{"formula": "ordered ScSe0.5S0.5", "sg": "R3m", "xc": "r²SCAN", "elastic tensor component C11 [GPa]": 169, "elastic tensor component C12 [GPa]": 50.6, "elastic tensor component C13 [GPa]": 62.5, "elastic tensor component C33 [GPa]": 190, "elastic tensor component C44 [GPa]": 68.9, "elastic tensor component C14 [GPa]": -11.5}
{"formula": "PtAgBi", "sg": "F-43m", "xc": "r²SCAN", "bare Drude plasma energy [eV]": 6.16, "lowest bulk plasmon energy [eV]": 11.47, "Q_LSP (−ε′/ε″) at 633 nm": 0.35, "percentage of solar radiation absorbed by an opaque slab [%]": 39, "daylight transmittance of a 10 nm film [%]": 40, "average interband dielectric loss factor ε″ over the 800–2500 nm band": 22}
{"formula": "MgRu6Si5", "sg": "Immm", "xc": "r²SCAN", "mean atoms-in-molecules (AIM) basin volume for Mg [Å^3]": 4.5, "mean atoms-in-molecules (AIM) basin volume for Ru [Å^3]": 16.0, "mean atoms-in-molecules (AIM) basin volume for Si [Å^3]": 10.0}
{"formula": "La5Si2Sb2", "sg": "Cmce", "xc": "r²SCAN+rVV10", "Sb 5s PDOS per atom integrated over occupied states": 1.5, "centre of gravity of the occupied Sb 5s states with respect to the Fermi energy [eV]": -9.16, "Sb 5p PDOS per atom integrated over occupied states": 3.7, "centre of gravity of the occupied Sb 5p states with respect to the Fermi energy [eV]": -2.39}